First-principles data

- gas-phase protolytic ligand exchange between TaBr5 and CH3CH(CH3)OH forming Ta(CH3CH(CH3)O)Br4 and HBr: ωB97M-V//ωB97X-D3(BJ) (remark: this method missed its lab check on activation energies) enthalpy barrier at 298 K with respect to the free reactants on the singlet potential energy surface -21.1 kJ/mol
- gas-phase oxidative addition Rh(EtCp) + H2O → RhH(EtCp)(OH): PBE0-D3(BJ)//ωB97X-D3(BJ) (remark: the same calculation in ωB97M-V missed its lab check on activation energies) enthalpy barrier at 298 K with respect to the free reactants on the singlet potential energy surface 20.7 kJ/mol
- vapor-phase ligand metathesis of WH3Cl2 with SiH4 giving WH4Cl and SiH3Cl: PW6B95-D3(BJ)//ωB97X-D3(BJ) (remark: not checked against measurements; the saddle lies below the separated products; strong spin-orbit coupling is left out) enthalpy of the doublet transition state relative to the separated reactants at 298 K 69.3 kJ/mol
- gas-phase formation of Ru(NH2)3F2 and HF from Ru(NH2)2F3 and NH3 by protonolysis: r2SCAN-D4//ωB97X-D3(BJ) (remark: the same calculation in ωB97M-V missed its lab check on activation energies; the saddle lies below the separated products) enthalpy of the doublet transition state relative to the separated reactants at 298 K -5.9 kJ/mol
- gas-phase abstraction by CH3 from V(N(CH3)2)4, giving V(CH3NCH2)(N(CH3)2)3 + CH4: r2SCAN-D4//ωB97X-D3(BJ) (remark: the same calculation in ωB97M-V missed its lab check on activation energies) activation enthalpy at 298 K relative to the separated reactants on the triplet surface 10.0 kJ/mol
- gas-phase formation of MoBrF5 and HF from MoF6 and HBr by protonolysis: ωB97M-V//ωB97X-D3(BJ) (remark: this method missed its lab check on activation energies; part of the path wasn't followed, so the barrier may be higher) enthalpy barrier at 298 K with respect to the free reactants on the singlet potential energy surface 94.6 kJ/mol
- gas-phase formation of InH3 and HCl from InH2Cl and H2 by protonolysis: ωB97M-V//ωB97X-D3(BJ) (remark: this method missed its lab check on activation energies) enthalpy barrier at 298 K with respect to the free reactants on the singlet potential energy surface 121.3 kJ/mol
- gas-phase protolysis Nb((CH3)3CN)(N(CH3)2)3 + (CH3)2NNH2 → Nb(CH3N(CH3)NH)((CH3)3CN)(N(CH3)2)2 + HN(CH3)2: ωB97M-V//ωB97X-D3(BJ) (remark: this method missed its lab check on activation energies) enthalpy barrier at 298 K with respect to the free reactants on the singlet potential energy surface 14.7 kJ/mol
- gas-phase formation of Ti(CH3S)F3 and HF from TiF4 and CH3SH by protonolysis: PBE0-D3(BJ)//ωB97X-D3(BJ) (remark: the same calculation in ωB97M-V missed its lab check on activation energies; the saddle lies below the separated products) enthalpy barrier at 298 K with respect to the free reactants on the singlet potential energy surface 62.3 kJ/mol
- abstraction reaction SiH(CH3)3 + NH2 → Si(CH3)3 + NH3 in the gas phase: r2SCAN-D4//ωB97X-D3(BJ) (remark: the same calculation in ωB97M-V missed its lab check on activation energies) enthalpy of the doublet transition state relative to the separated reactants at 298 K 0.2 kJ/mol
- the gas-phase ligand exchange Rh(hfac)(CO)2 + Al(CH3)2Cl → RhCl(CO)2 + Al(hfac)(CH3)2, hfac: hexafluoroacetylacetonate: PW6B95-D3(BJ)//ωB97X-D3(BJ) (remark: not checked against measurements; the saddle lies below the separated products) enthalpy barrier at 298 K with respect to the free reactants on the singlet potential energy surface -46.0 kJ/mol
- gas-phase silylation reaction NbBr5 + Si2Cl6 → Nb(SiCl3)Br4 + SiBrCl3: r2SCAN-D4//ωB97X-D3(BJ) (remark: not checked against measurements) enthalpy barrier at 298 K with respect to the free reactants on the singlet potential energy surface 179.2 kJ/mol
- vapor-phase ligand metathesis of SiHCl3 with SiF4 giving SiHCl2F and SiClF3: ωB97M-V//ωB97X-D3(BJ) (remark: not checked against measurements) enthalpy barrier at 298 K with respect to the free reactants on the singlet potential energy surface 155.6 kJ/mol
- the gas-phase protolysis CoCl2 + HCOOH → Co(HCOO)Cl + HCl: CCSD(T)//ωB97X-D3(BJ) (remark: the same calculation in ωB97M-V missed its lab check on activation energies; its basis overbinds saddles with such heavy atoms, so the barrier is probably too low) Δ‡H at 298 K (quartet path, vs. separated reactants) -28.1 kJ/mol
- homogeneous gas reaction in which RhCl(PF3) oxidatively adds CH3OH to afford RhH(CH3O)Cl(PF3): r2SCAN-D4//ωB97X-D3(BJ) (remark: the same calculation in ωB97M-V missed its lab check on activation energies) activation enthalpy at 298 K relative to the separated reactants on the triplet surface 63.6 kJ/mol
- gas-phase silylation reaction RuOF4 + SiH2Cl2 → RuO(SiHCl2)F3 + HF: r2SCAN-D4//ωB97X-D3(BJ) (remark: not checked against measurements) enthalpy barrier at 298 K with respect to the free reactants on the singlet potential energy surface 106.9 kJ/mol
- the gas-phase protolysis SiHCl3 + HBr → SiBrCl3 + H2: r2SCAN-D4//ωB97X-D3(BJ) (remark: the same calculation in ωB97M-V missed its lab check on activation energies) enthalpy barrier at 298 K with respect to the free reactants on the singlet potential energy surface 153.2 kJ/mol
- gas-phase protolysis Ru(CH2CHCH2)2(cod) + CH3OH → Ru(CH2CHCH2)(CH3O)(cod) + CH3CHCH2, cod: 1,5-cyclooctadiene: r2SCAN-D4//ωB97X-D3(BJ) (remark: the same calculation in ωB97M-V missed its lab check on activation energies) enthalpy barrier at 298 K with respect to the free reactants on the singlet potential energy surface 61.5 kJ/mol
- gas-phase protolysis MoH(NH2)Cp2 + NH3 → Mo(NH2)2Cp2 + H2: r2SCAN-D4//ωB97X-D3(BJ) (remark: the same calculation in ωB97M-V missed its lab check on activation energies) enthalpy barrier at 298 K with respect to the free reactants on the singlet potential energy surface 158.8 kJ/mol
- gas-phase formation of BClI2 and HCl from BCl2I and HI by protonolysis: r2SCAN-D4//ωB97X-D3(BJ) (remark: the same calculation in ωB97M-V missed its lab check on activation energies) enthalpy barrier at 298 K with respect to the free reactants on the singlet potential energy surface 85.1 kJ/mol
- homogeneous gas reaction in which CuI oxidatively adds CH3CH2I to afford Cu(C2H5)I2: ωB97M-V//ωB97X-D3(BJ) (remark: this method missed its lab check on activation energies; backside and radical paths weren't searched) activation enthalpy at 298 K relative to the separated reactants on the triplet surface 209.1 kJ/mol
- gas-phase formation of Nb(NH2NH)(CH3)2Cl2 and CH4 from Nb(CH3)3Cl2 and N2H4 by protonolysis: ωB97M-V//ωB97X-D3(BJ) (remark: this method missed its lab check on activation energies) enthalpy barrier at 298 K with respect to the free reactants on the singlet potential energy surface 11.1 kJ/mol
- gas-phase ligand exchange Ir(Me-amd)(CO)2 + SiH2Cl2 → IrCl(CO)2 + SiH2ClN(C(CH3)(NCH3))(CH3), Me-amd: N,N'-dimethylacetamidinate: PBE0-D3(BJ)//ωB97X-D3(BJ) (remark: not checked against measurements; the saddle lies below the separated products) enthalpy barrier at 298 K with respect to the free reactants on the singlet potential energy surface 39.4 kJ/mol
- gas-phase oxidative addition of PH3 at Pt(CH3)2(cod) to form PtH(CH3)2(PH2)(cod), cod: 1,5-cyclooctadiene: ωB97M-V//ωB97X-D3(BJ) (remark: this method missed its lab check on activation energies) enthalpy barrier at 298 K with respect to the free reactants on the singlet potential energy surface 88.8 kJ/mol
- gas-phase protolysis Ru(acac)2(CO)2 + HCl → Ru(acac)Cl(CO)2 + Hacac, Hacac: acetylacetone (enol), acac: acetylacetonate: r2SCAN-D4//ωB97X-D3(BJ) (ωB97X-V for some structures) (remark: the same calculation in ωB97M-V missed its lab check on activation energies) enthalpy barrier at 298 K with respect to the free reactants on the singlet potential energy surface 70.7 kJ/mol
- vapor-phase ligand metathesis of TaH2Cl3 with SiH4 giving TaH3Cl2 and SiH3Cl: ωB97M-V//ωB97X-D3(BJ) (remark: not checked against measurements) enthalpy barrier at 298 K with respect to the free reactants on the singlet potential energy surface 74.8 kJ/mol
- the gas-phase oxidative addition IrCp(CO) + GeH4 → IrH(GeH3)Cp(CO): r2SCAN-D4//ωB97X-D3(BJ) (remark: the same calculation in ωB97M-V missed its lab check on activation energies; strong spin-orbit coupling is left out) activation enthalpy at 298 K relative to the separated reactants on the triplet surface -1.0 kJ/mol
- gas-phase formation of Rh(CH3O)F5 and HF from RhF6 and CH3OH by protonolysis: PW6B95-D3(BJ)//ωB97X-D3(BJ) (remark: the same calculation in ωB97M-V missed its lab check on activation energies; a structure keeps a stray imaginary mode) Δ‡H at 298 K (quartet path, vs. separated reactants) -48.7 kJ/mol
- vapor-phase ligand metathesis of SiF2(CH2CH3)2 with Zn(C2H5)2 giving SiF(CH2CH3)3 and Zn(C2H5)F: ωB97M-V//ωB97X-D3(BJ) (remark: not checked against measurements) enthalpy barrier at 298 K with respect to the free reactants on the singlet potential energy surface 102.9 kJ/mol
- homogeneous gas-phase ligand metathesis Pt(CH3)2(CO)2 + SiH3N(CH3)2 → Pt(N(CH3)2)(CH3)(CO)2 + SiH3CH3: PBE0-D3(BJ)//ωB97X-D3(BJ) (remark: not checked against measurements) enthalpy barrier at 298 K with respect to the free reactants on the singlet potential energy surface 175.2 kJ/mol
- the gas-phase abstraction Ir(acac)3 + OH → Ir(CH3C(O)CHC(CH2)O)(acac)2 + H2O, acac: acetylacetonate: r2SCAN-D4//ωB97X-D3(BJ) (remark: the same calculation in ωB97M-V missed its lab check on activation energies) enthalpy of the doublet transition state relative to the separated reactants at 298 K -40.5 kJ/mol
- gas-phase formation of WH3Br2 and HBr from WH2Br3 and H2 by protonolysis: r2SCAN-D4//ωB97X-D3(BJ) (remark: the same calculation in ωB97M-V missed its lab check on activation energies; the saddle lies below the separated products; strong spin-orbit coupling is left out) enthalpy of the doublet transition state relative to the separated reactants at 298 K 102.3 kJ/mol